Na4FeOsW2O12 (space group P-1) by r2SCAN+U -> mean atomic volume 11 Å3/atom
orthorhombic lead(II,IV) oxide by r2SCAN+rVV10 -> modulus of rigidity 14 GPa, Young modulus 37 GPa